Calculations on BiMgAlS4 [P4/nnc] with r2SCAN meta-GGA (remark: without LO-TO splitting) yield a maximum zone-center phonon frequency (no LO-TO splitting) of 474 cm-1.

Calculations on a Sc3AlH(110) slab [Pm-3m] with r2SCAN meta-GGA yield a surface energy γ of 1.4 J/m^2.

With r2SCAN meta-GGA, we obtain for Li2AlBS4 [I-4] a shear modulus of 30 GPa and a Young's modulus E of 78 GPa.

When CrB (Cmcm) is measured, the formation enthalpy is -75.31 kJ/mol (298 K). Calculations on tetragonal CrB [I41/amd] with r2SCAN meta-GGA yield a formation energy of -0.4 eV per atom.

With r2SCAN+rVV10, we obtain for LiSbO2 [P21/c] a formation energy of -1.8 eV per atom.

With r2SCAN0, we obtain for HoGeF7 [P21/c] an ε_inf of 2.09, a frequency of the softest optical mode at the Brillouin-zone center of 74 cm-1 and a wavenumber of the highest vibrational mode at the Brillouin zone center with TO–LO splitting of 724 cm-1.

Calculations on Hf4Zr6Ir9AuGe2Sb8 [Cm] with r2SCAN+rVV10 yield a shear modulus of 75 GPa and a Young's modulus E of 195 GPa.

With HSE06 hybrid DFT, we obtain for Cs2Ge2Te5 [C2/c] a computed Eg (direct) of 1.69 eV.

Calculations on HoCoSb [F-43m] with r2SCAN meta-GGA yield a volumetric mass density of 9.00 g/cm³, an energy above the lowest-energy combination of other phases of 286 meV atom⁻¹ and a total density of states (TDOS) at EF of 0.92 per eV per atom.

With anisotropic Eliashberg theory in r2SCAN, we obtain for TiNb2Se [P4/nmm] (spin-orbit: if heavy) an anisotropic Migdal–Eliashberg critical temperature Tc (r²SCAN, SOC-corrected where applicable) of 3.8 K.

Calculations on ZnGa2GeN4 [Cmc21] with r2SCAN meta-GGA yield a volumetric mass density of 6.10 g/cm³, an energy above the lowest-energy combination of other phases of 15 meV atom⁻¹ and a cohesive energy per atom of 4.25 eV per atom.

Calculations on ZnBe4Te5 [P3m1] with HSE06 hybrid DFT yield a computed electronic band gap of 2.4 eV.